First-principles data

rock salt Al0.75Sc0.25N with P on 4.17% of the anion sites, 0 GPa, Al36Sc12P2N46 quasirandom supercell, single configuration | r2SCAN+rVV10 (remark: the same calculation in HSE06 missed its lab check) | calculated band gap (counting any defect levels): 1.42 eV
bare ZrN(100), ordered monolayer of the amine C8H19N (R-NH2 → RNH2*, R = octyl), 3.82 molecules per nm², 2 per cell | rev-vdW-DF2 (remark: this kind of calculation missed its lab check; such tilts were far too large) | mean tilt of the tails from the surface normal: 50 degrees
a 3-atom Nb cluster on bare monoclinic HfO2(-111), lowest form found, unreacted with the surface | rev-vdW-DF2 (remark: the same calculation in r2SCAN+rVV10 missed its lab check) | energy per atom relative to the bulk metal: 2.25 eV
hydroxylated h-La2O3(0001) (10.0 OH nm⁻²), band of the bend of OH bonded to two La (mixed with the bend of OH bonded to three La; the 3rd highest in wavenumber of 3 such; one mode per cell) at the reacting site before the step O-H* + MoO2Cl2 → O-MoO2Cl* + HCl, in-plane cell area of 1.2 nm² | DFT-PBEsol (remark: not checked against measurements; one of several forms of this termination) | infrared intensity (per cell, field normal to the surface): 18 km/mol
gas-phase dissociation MnCp(CO)(N2)⁻ → MnCp(CO)⁻ + N2 | ωB97M-V//ωB97X-D3(BJ) (remark: not checked against measurements; spin-contaminated) | dissociation energy at 0 K: 0.35 eV
Zn migration along the Σ5 (210)[001] symmetric tilt grain boundary in fcc Ir | DFT-r2SCAN (remark: this method missed its lab check) | activation energy including any defect formation (along [001]): 2.38 eV | activation energy including any defect formation (along [1-20]): 2.91 eV | activation energy in the easiest direction minus the bulk's: -1.72 eV | activation energy in the easiest direction minus the bulk's, plus the segregation energy: -1.93 eV
Pd (palladium) (Fm-3m), F in an interstitial position (F_i), energetically preferred site, F with 4 neighboring Pd, referenced to F2 gas | r2SCAN+rVV10 on rescaled r2SCAN geometries (remark: not checked against measurements; run without spin, though r2SCAN would give the crystal moments) | solution energy (without zero-point energy): 0.99 eV | solution energy (with zero-point energy from r2SCAN): 1.01 eV
GaP (gallium(III) phosphide), Ga monovacancy next to P-site N (V_Ga–N_P), charge -1, spin 1, about C3v symmetry, nucleus: N with 3 Ga at 1.91 Å, part of the defect, 4.12 Å from the atom with the most spin | PBEsol on HSE06 geometries | isotropic ¹⁴N hyperfine coupling a: -0.20 MHz | axial ¹⁴N hyperfine coupling b (A∥ = a + 2b): -0.04 MHz | quadrupole coupling eQVzz/h of ¹⁴N: -3.07 MHz | net spin on the atom (in its Voronoi cell): 0.006 electrons
HfZrO4 (Pc), La on Hf's site next to Ti on Hf's site, polar orthorhombic phase, Hf and Zr in alternate (001) planes, charge 0, spin 1/2, about C1 symmetry, nucleus: Zr with 7 O at 2.03 to 2.29 Å, 2.26 Å from the atom with the most spin | DD-PBE0 on HSE06 geometries (remark: hardly checked against measurements for such a metal; a lower, rearranged state exists; the isotropic part is numerically unsure by about 3 MHz; the isotropic part lacks core polarization) | isotropic ⁹¹Zr hyperfine coupling a: 5.85 MHz
the gas-phase dissociative electron attachment e⁻ + FeCpEt(CO)2 → FeEt(CO)2⁻ (rearranged) + Cp | PBE0-D3(BJ)//ωB97X-D3(BJ) (remark: not checked against measurements; the double hybrid and the other functionals disagree) | thermochemical threshold energy at 0 K: 1.83 eV
tetragonal P42/nmc Hf0.5Zr0.5O2 co-doped with Sc on 6.25% of cation sites and Cl on 3.12% of anion sites, 0 GPa, Hf15Zr15Sc2O62Cl2 quasirandom supercell, single configuration | r2SCAN+rVV10 (remark: the tetragonal cell is distorted, and is tetragonal only on average) | density: 7.877 g/cm³ | effective polar phonon frequency: 253 cm-1
amorphous form of Ga2O3, O atom (bonded to 3 Ga; 3.64 Å from the defect) at interstitial H (charge -1; as H on metal; nearest metals Ga at 1.6 Å, Ga at 2.8 Å, Ga at 2.9 Å, Ga at 3.0 Å and Ga at 3.2 Å) | LAK on r2SCAN geometries (remark: such values missed their lab check; a learned potential made the glass; usually not the lowest form at this charge) | quadrupole coupling C_Q of ¹⁷O: 5.95 MHz
Mo(PF3)6 on the Si-terminated (112) surface of tetragonal MoSi2 bearing 3.6 CH3 species per nm², in-plane cell area 1.65 nm² | rev-vdW-DF2 (remark: this method missed its lab check on clean surfaces) | adsorption energy (negative if bound): -0.54 eV | change in adsorption energy from the clean surface (positive if weaker): -0.03 eV
diamond cubic Si (Fd-3m), N on Si's site next to Se on Si's site, net spin 0 μB at charge +1 and 1 μB at charge 0 | DFT-HSE06 (remark: depends on the cell's size; such values missed their lab check) | relaxation energy (charge +1, from the geometry of charge 0): 0.02 eV | Huang Rhys factor (charge +1, from the geometry of charge 0): 0.76 | effective phonon energy (charge +1, along the +1/0 configuration coordinate): 25 meV | relaxation energy (charge 0, from the geometry of charge +1): 0.02 eV | Huang Rhys factor (charge 0, from the geometry of charge +1): 0.72 | effective phonon energy (charge 0, along the +1/0 configuration coordinate): 24 meV
gaseous Ru(CO)2, name: dicarbonylruthenium | binary-encounter-Bethe (BEB) theory on G0W0 levels//ωB97X-D3(BJ) (remark: not checked against measurements) | peak total electron-impact ionization cross section: 13.5 Å² | electron energy at the peak of the ionization cross section: 80 eV
a-Ta2O5 between two TiN(001) contacts (5.2 extra O/nm²), O atom (bonded to 2 Ta at 1.88 to 1.97 Å with an angle of 138°; 2.5 Å from the defect's centre; 4.1 Å into the amorphous Ta2O5 from the electrode's outer plane) at interstitial O (1.8 Å into the amorphous Ta2O5 from the electrode's outer plane) in a stack | r2SCAN ΔSCF (remark: atoms' shifts narrowly missed their lab check; one small model of the interface; includes a wider rearrangement of the stack) | core-level O 1s binding-energy shift (relative to the same atom without the defect): -0.54 eV